DFT results

Q: What does DFT (PBEsol) give for GaIn3As3Sb (space group Pmm2)?
A: The ρ is 5.579 g/cc, the mean nearest-neighbor separation is 2.610 Å, the cell parameter a is 4.305 Å, the cell parameter along the b axis is 4.312 Å, the lattice parameter c is 12.20 Å and the average distance from the In site to its 4 nearest neighbors is 2.683 Å.